DFT results

1. BiRhRuO₆ (Cc, #9): r²SCAN calculated bandgap 0.00 eV
2. Ti5Mn3C (P4/mmm): PBEsol volumetric mass density 6.05 g/cc, E_compound − E_competing phases 27 meV atom⁻¹, electronic density of states at the Fermi level N(E_F) 0.75 per eV per atom
3. FeRh2H (Immm): r²SCAN V/N 10.7 Å3/atom
4. TiAg₇ (Fm3̄m, #225), double counting: fixed, bands: r2scan, kelvin: 600: r²SCAN+DMFT at 600 K with a fixed double counting share of the density of states projected onto magnetic ions at the poorer gap edge in dynamical mean-field theory (0 if there is no gap or a wide band sets it) 0.00 %
5. NaTl₃Lu₂Mn₂Sc₂S₁₀ (P3m1, #156): r²SCAN spin-spiral energy gain over the lowest collinear state 3.5 meV per magnetic atom
6. Cs₂MgAu₄ (Pnma, #62): r²SCAN net spin moment 0.00 μB/atom
7. ScBN₂(110) surface (I4̄2d, #122): r²SCAN E_surf 0.62 J/m²
8. SiSb₄ (P2₁/m, #11): r²SCAN+rVV10 heat of formation 0.05 eV atom⁻¹
9. Gd₂NF₃(121) surface (Ibam, #72): r²SCAN E_surf 0.69 J/m²
10. PoTeSe (P2₁2₁2₁, #19): rev-vdW-DF2 calculated direct band gap 0.60 eV
11. LaCr3As3 (P21/m): r²SCAN+rVV10 heat of formation -0.68 eV atom⁻¹
12. TiNb₃S₆(0001) surface (P6₃22, #182): r²SCAN E_surf 0.98 J/m²
13. Bi₂RuO₆ (C2/c, #15): r²SCAN V/N 13.1 Å3/atom
14. Ca₃Ti₂O₆ (C2/m, #12): r²SCAN+U bulk modulus 116 GPa
15. Ag₃ScGeO₅ (Cmc2₁, #36): r²SCAN V/N 13.1 Å3/atom
16. Rb3Na2SiP3 (Pnma): LAK net spin moment 0.00 μB/atom
17. Co₉Si (R3̄m, #166): r²SCAN largest local moment 2.08 μ_B, volume magnetization μ_0M 1.74 T, modulus of the electron spin polarization P(E_F) 69 %, energetic preference for ferromagnetism over the lowest-lying alternative ordering 36 meV per magnetic atom
18. ZrSnSiO6 (Cm): r²SCAN+rVV10 net spin moment 0.00 μB/atom
19. InSn₃Sb(105) surface (Imma, #74): r²SCAN+rVV10 electron work function 4.29 eV
20. Cu₂Ni₅O₈ (I4/m, #87): r²SCAN+U largest local moment 1.67 μ_B, volume magnetization μ_0M 0.00 T, energetic preference for ferromagnetism over the lowest-lying alternative ordering -82 meV per magnetic atom
21. Ba₃H₄ (P6₃/mcm, #193): r²SCAN V/N 23.3 Å3/atom
22. Y2Zr2O2N2I3F (Pmmn): an optimally tuned hybrid with spin-orbit coupling calculated bandgap 3.24 eV
23. Li6Tc3N6HF2 (P63/mcm): r²SCAN net spin moment 0.00 μB/atom
24. CaPdO₂ (P4₂/m, #84): a learned potential, on a structure that the potential relaxed and DFT didn't MLIP-relaxed volume (no DFT relaxation) 13.86 Å3/atom, energy of formation ΔE_f from a machine-learned interatomic potential at the geometry optimized with that potential rather than DFT -1.835 eV atom⁻¹, energy relative to competing phases from a machine-learning potential, on a geometry optimized with the potential but not with DFT 166 meV atom⁻¹
25. Ni₃AuH (Pm3̄m, #221): r²SCAN (remark: the magnetic order is undecided) largest local moment 0.48 μ_B, volume magnetization μ_0M 0.00 T, modulus of the electron spin polarization P(E_F) 0.00 %, energetic preference for ferromagnetism over the lowest-lying alternative ordering -3 meV per magnetic atom
26. Ti₄CrC₅ (I4/m, #87), double counting: fixed, bands: r2scan, kelvin: 600: r²SCAN+DMFT at 600 K with a fixed double counting, paramagnetic charge gap of the paramagnetic DMFT solution 0.0 eV, m*/m_band (DMFT) 1.50, electronic specific heat coefficient γ per formula unit from dynamical mean-field theory 14.9 mJ/(mol K²), DMFT long-time local moment along one axis in the paramagnetic state, maximum over sites 0.70 μ_B, max. local √⟨m_z²⟩ (DMFT) 2.03 μ_B
27. Ru₅B₂ (P6₃/mmc, #194): r²SCAN V/N 11.6 Å3/atom
28. Mn₂TlAs₂(001) surface (I4/mmm, #139): r²SCAN E_surf 0.23 J/m²
29. Co₃Si(110) surface (I4̄, #82): r²SCAN E_surf 1.71 J/m²
30. Cu₅AlO₄ (P1̄, #2): r²SCAN volumetric mass density 6.48 g/cc, E_compound − E_competing phases 68 meV atom⁻¹, cohesive energy (E_coh) 4.60 eV atom⁻¹, electronic density of states at the Fermi level N(E_F) 0.12 per eV per atom
31. MnNb2N3 (P-62m): r²SCAN largest local moment 3.46 μ_B, volume magnetization μ_0M 0.00 T, modulus of the electron spin polarization P(E_F) 0.00 %, energetic preference for ferromagnetism over the lowest-lying alternative ordering -113 meV per magnetic atom
32. Li₃₆Ni₉Ge₂O₃₁ (C2, #5): r²SCAN+U (remark: the magnetic order is undecided) net spin moment 0.23 μB/atom